* BaAl₂Te₄ in P4/nbm, (101)-oriented surface, 7.8-Å-thick slab: DFT (r2SCAN) γ_surf 0.47 J/m²
* Hf₃ZnGa₃ in C2/m, (001)-oriented surface, 12.3-Å-thick slab: r2SCAN+SOC (remark: doubtful: it includes the strain energy of another functional's geometry) γ_surf 2.04 J/m²
* Mo3CoNi2Si3 in Imm2, (010) surface, 6.1 Å film: DFT (r2SCAN) γ_surf 1.98 J/m²
* ordered Mg₀.₅Cd₀.₅S₀.₅Se₀.₅ in Pmn2₁, (110)-oriented surface, 10.8-Å-thick slab: sX-LDA (remark: doubtful: it includes the strain energy of another functional's geometry) γ_surf 0.48 J/m²
* TaMoN in P4/nmm, (110)-oriented surface, 8.7-Å-thick slab: DFT-PBEsol γ_surf 2.61 J/m²
* Ca₃Ni₂Ga₃ in C2/m, (010)-oriented surface, 4.1-Å-thick slab: DFT-PBEsol γ_surf 0.94 J/m²
* YScSn in P4/nmm, (100) surface, 10.9 Å film: SevenNet-0 (machine-learned potential) γ_surf 1.01 J/m²
* SrPd₂Sb in Pnma, (100)-oriented surface, 7.8-Å-thick slab: HISS+SOC (remark: doubtful: it includes the strain energy of another functional's geometry) γ_surf 1.02 J/m²